{"compound": "monoclinic LiMo2O4", "space_group": "Cc, no. 9", "method": "r2SCAN+U", "ΔEf [eV/atom]": -2.0}
{"compound": "orthorhombic Zr2SnO5", "space_group": "Cmcm, no. 63", "method": "r2SCAN+rVV10", "magnetization M [μB per atom]": 0.0}
{"compound": "tetragonal Zr3Nb2Ge3", "space_group": "P4bm, no. 100", "method": "r2SCAN", "ΔEf [eV/atom]": -0.7}
{"compound": "tetragonal Mn2FeGa7N10", "space_group": "P-4m2, no. 115", "method": "PBEsol", "shear modulus G [GPa]": 87, "Young's modulus E [GPa]": 227}
{"compound": "CoPd2Au4Zn5", "space_group": "P4/mmm", "method": "r2SCAN", "crystal density [g/cm3]": 12.98, "cohesive energy [eV/atom]": 3.10, "D(EF) [per eV per atom]": 0.342}
{"compound": "PtIn2Se5", "space_group": "I41", "method": "r2SCAN+rVV10", "magnetization M [μB per atom]": 0.0}
{"compound": "Ag3VO4", "space_group": "C2/c", "method": "r2SCAN", "crystal density [g/cm3]": 6.30, "energy relative to competing phases [meV/atom]": -49, "cohesive energy [eV/atom]": 4.34}
{"compound": "BaZrNbSe5", "space_group": "P-1", "method": "r2SCAN", "volume per atom [A^3/atom]": 29}